Simulation summary

We ran rev-vdW-DF2 on a slab cut parallel to the (110) plane of Ga1 H2 Li1 Na1 (thickness t ≈ 8 Å (ordered-cell indices), Rb substitution at the outermost Na sites) and found that its work function is 1.5 eV.
We ran PBE on the (010) orthorhombic Co1 Ni1 Si2 surface [No. 26] (11.7 Å thick) and found that its mean nearest-neighbour distance is 2.255 angstrom, its slab thickness between the outermost nuclei is 10.67 angstrom and its minimum atomic pair distance r_min is 2.208 angstrom.
We ran r2SCAN+rVV10 on a sheet of 2H-WTe2 [P63/mmc] (1 layer) (remark: doubtful: it includes the strain energy of another functional's geometry) and found that its enthalpy of formation is 0.0 eV/atom.
We ran PBE on the Al(Ge) defect in monoclinic Ge1 Si5 [No. 10] (site fraction 1/4) (remark: doubtful) and found that its net spin magnetisation per cell is 0.169 μ_B and its largest atomic spin magnetic moment is 0.013 μ_B.